{"compound": "kesterite Cu2MgSnSe4", "method": "DFT-r2SCAN", "ΔE_f [eV per atom]": -0.6}
{"compound": "Bi4Ta6Nb14O13", "space_group": "P4/mmm, #123", "method": "DFT-r2SCAN", "ΔE_f [eV per atom]": -1.5}
{"compound": "Na3P", "space_group": "P213, #198", "system": "nonmagnetic calculation", "method": "DFT-r2SCAN", "ΔE_f [eV per atom]": -0.4, "expt.": "Na3P (Na3As type, P63/mmc): formation enthalpy -32 kcal/mol"}
{"compound": "Cs2CdSiSe4", "space_group": "Pca21, #29", "method": "r2SCAN+rVV10", "ΔE_f [eV per atom]": -1.0}
{"compound": "Rb2PtAs2", "space_group": "Cmcm, #63", "method": "r2SCAN+rVV10", "ΔE_f [eV per atom]": -0.6}
{"compound": "Cs2CuSbSe4", "space_group": "Fddd", "method": "DFT-r2SCAN", "ΔE_f [eV per atom]": -0.7}
{"compound": "MnAl2CrN4", "space_group": "I-4, #82", "method": "DFT-r2SCAN", "ΔE_f [eV per atom]": -1.0}
{"compound": "CdTe2", "space_group": "Pa-3, #205", "method": "r2SCAN+rVV10", "ΔE_f [eV per atom]": -0.3}
{"compound": "In3AlTi2Se10", "space_group": "Cm, #8", "method": "r2SCAN+rVV10", "ΔE_f [eV per atom]": -0.9}
{"compound": "MgZnSn3O8", "space_group": "P63mc, #186", "method": "DFT-HSE06", "ΔE_f [eV per atom]": -1.8}
{"compound": "stannite CuZn2GaSe4", "space_group": "I-42m, #121", "method": "r2SCAN+rVV10", "ΔE_f [eV per atom]": -0.7}
{"compound": "GaAlS3", "space_group": "Cm, #8", "method": "r2SCAN+rVV10", "ΔE_f [eV per atom]": -1.0}
{"compound": "MgNi3O4", "space_group": "Pm-3m, #221", "method": "HSEsol", "ΔE_f [eV per atom]": -1.9}
{"compound": "Tl2BaSnTe4", "space_group": "Pnma, #62", "method": "r2SCAN+rVV10", "ΔE_f [eV per atom]": -0.7}
{"compound": "Be2SiS4", "space_group": "I-4", "method": "DFT-r2SCAN", "ΔE_f [eV per atom]": -1.0}
{"compound": "Cu4AlSi", "space_group": "P21/m", "method": "DFT-r2SCAN", "ΔE_f [eV per atom]": -0.1}
{"compound": "Mg2GeSe3", "space_group": "Imm2", "method": "r2SCAN+rVV10", "ΔE_f [eV per atom]": -1.0}
{"compound": "GeSb2O5", "space_group": "Cmc21, #36", "method": "vdW-DF-cx", "ΔE_f [eV per atom]": -1.5}
{"compound": "MgIn2GeP4", "space_group": "I-4, #82", "method": "DFT-HSE06", "ΔE_f [eV per atom]": -0.3}
{"compound": "Sc2TcCu", "space_group": "Pmma, #51", "method": "DFT-r2SCAN", "ΔE_f [eV per atom]": -0.2}
{"compound": "AlB2-type MnB2", "space_group": "P6/mmm, #191", "method": "DFT-r2SCAN", "ΔE_f [eV per atom]": -0.3, "expt.": "formation enthalpy -94.2 kJ/mol (298 K)"}
{"compound": "InSb2", "space_group": "P4/mmm, #123", "method": "r2SCAN+rVV10", "ΔE_f [eV per atom]": 0.0}
{"compound": "Mg5O4(O2)", "space_group": "I4/mmm, #139", "method": "DFT-r2SCAN", "ΔE_f [eV per atom]": -2.5}
{"compound": "Y11Fe12C18", "space_group": "I4/mmm, #139", "method": "DFT-r2SCAN", "ΔE_f [eV per atom]": -0.2}